DFT (r2SCAN) run on an O vacancy near the interface of amorphous Al2O3 on β-Ga2O3(-201), 1.0 Å into the amorphous Al2O3 from interface 2, at a site bonded to 3 Al (remark: one site in one model; shallow levels aren't counted; a lower structure may be missing) finished: stable charge across the gap of β-Ga2O3 = 2 e